First-principles data

Within r2SCAN+rVV10, CsSnTe2 in C2/m, no. 12 is found to have a volumetric mass density of 4.92 g/cc and an E_coh per atom of 3.02 eV/atom.

Within DFT (r2SCAN), BiZr31O64 in I-4m2, no. 119 is found to have a volumetric mass density of 6.17 g/cc, a ΔE vs. competing phases of 34 meV/atom and an E_coh per atom of 7.38 eV/atom.

Within r2SCAN+rVV10, NaBiS2 in C2/m, no. 12 is found to have a volumetric mass density of 5.30 g/cc, a ΔE vs. competing phases of 11 meV/atom and an E_coh per atom of 3.34 eV/atom.

Sc3WRu4 in P4/mmm, no. 123 was studied in DFT (r2SCAN), where its volumetric mass density equals 9.42 g/cc, its E_coh per atom equals 6.19 eV/atom and its density of states at the Fermi energy equals 0.299 per eV per atom.

Within DFT (r2SCAN), Mg5InTe6 in R-3m, no. 166 is found to have a volumetric mass density of 5.13 g/cc, a ΔE vs. competing phases of 85 meV/atom, an E_coh per atom of 2.93 eV/atom and a density of states at the Fermi energy of 0.19 per eV per atom.

ScHfZr3C4Sb in P6_3mc, no. 186 was studied in DFT (r2SCAN), where its volumetric mass density equals 7.45 g/cc, its ΔE vs. competing phases equals 64 meV/atom, its E_coh per atom equals 7.03 eV/atom and its density of states at the Fermi energy equals 0.30 per eV per atom.

Within DFT (r2SCAN), RbGa4O(OH)3F8 in P1, no. 1 (non-spin-polarized) is found to have a volumetric mass density of 3.69 g/cc.

Within DFT (r2SCAN), Ni17CuSn4TeSe3 in P4mm is found to have a volumetric mass density of 8.81 g/cc, a ΔE vs. competing phases of 33 meV/atom, an E_coh per atom of 4.24 eV/atom and a density of states at the Fermi energy of 0.45 per eV per atom.